Computed values

| compound | symmetry | system | theory | remark | result |
|---|---|---|---|---|---|
| Hf3Nb5C2N6 | Amm2 | - | DFT-r2SCAN | - | mean density of states in a window of roughly ±0.4 eV centred on E_F 0.314 states/eV per atom |
| GeC3O8 | C2 | Ga_{C} defect (site 2 of 2), 1 in 6 | DFT (LDA) | - | total spin moment per cell 0.988 Bohr magnetons; largest atomic spin magnetic moment 0.101 Bohr magnetons |
| rutile VO2 | P42/mnm | (001) surface, 4.2 Å film | DFT-PBEsol | - | mean density of states in a window of roughly ±0.2 eV centred on E_F 0.361 states/eV per atom; spin polarization near the Fermi level 97.61 %; largest atomic spin magnetic moment 0.760 Bohr magnetons |
| Hg2ZnTeS2(100) | Imm2 | 8.6 Å film | r2SCAN+D3(BJ)-ATM | - | E_vac − E_CBM 4.26 eV |
| alumotantite (aluminum orthotantalate) | - | (010) face, 5.6 Å film | DFT-PBEsol | - | calculated VBM–CBM gap 4.41 eV |
| Li2AuNiO4(100) | I-4m2 | 4.3 Å film | DFT-r2SCAN | doubtful | mean density of states in a window of roughly ±0.2 eV centred on E_F 0.228 states/eV per atom |
| Pt6GaSn | P4/mmm | neutral Vac_{Sn} defect, 32-atom cell, from the pure elements | DFT-PBEsol | doubtful: it includes the strain energy of another functional's geometry | formation energy E_f 3.13 eV |
| PbSnBr4 | C2/m | - | rev-vdW-DF2 | doubtful | hole eff. mass (directional harmonic avg.) 2.005 m_0 |